DFT results

According to hybrid DFT (HSE06), a neutral vacancy on the arsenic sublattice (site 3 of 6) in InGaAl4As6 (indium gallium aluminum arsenide) [P3m1] (supercell of 48 atoms) has a calculated energy gap between occupied and unoccupied states of 0.000 eV. According to SCAN+rVV10, In5GaSb6 [Pmm2] has a calculated energy gap between occupied and unoccupied states of 0.018 eV. At the TASK level, a lithium substitutional on ruthenium in FeSi-type RuGe (12.5% Li-doped) shows a calculated energy gap between occupied and unoccupied states of 0.000 eV. According to hybrid DFT (HSE06), neutral fluorine in an interstitial position in Ba2H3I [P-3m1] (supercell of 24 atoms) has a calculated energy gap between occupied and unoccupied states of 1.373 eV, a total magnetization of the cell of 1 Bohr magnetons and a max. atomic spin moment ms of 0.316 Bohr magnetons. At the r²SCAN+SOC level, U3Sb4 (uranium antimonide) [I-43d] (remark: doubtful: the moment doesn't fit the electron count, so bands are partly filled on this k-mesh) shows a calculated energy gap between occupied and unoccupied states of 0.000 eV. At the SOGGA11 level, an indium substitutional on cadmium (site 1 of 4) in Cd4Hg4S5Te3 [Pm] (1 of 8 replaced) shows a calculated energy gap between occupied and unoccupied states of 0.000 eV. According to DFT (r2SCAN), a neutral antimony-on-indium antisite (site 3 of 6) in In6Ga2As7Sb [Cm] (supercell of 48 atoms) has a calculated energy gap between occupied and unoccupied states of 0.000 eV. According to r²SCAN0, a calcium substitutional on tin in Sr2PbO4-type cadmium stannate (1 of 4 replaced) has a calculated energy gap between occupied and unoccupied states of 1.352 eV, a total magnetization of the cell of 2 Bohr magnetons and a max. atomic spin moment ms of 0.682 Bohr magnetons.